Calculated properties

1. HgZnSTe (space group R3m), (11-20) surface plane, 8.6 Å film: MACE-MPA-0 (machine-learned potential) E<sub>surf</sub> 0.16 J/m2
2. ordered AlP<sub>0.6</sub>As<sub>0.4</sub> (space group R3m), (11-20) surface plane, 5.9 Å film: HSEsol (remark: doubtful: the step to a band edge, which was taken from another method's bands, may not hold here) ionization potential (IP) 5.95 eV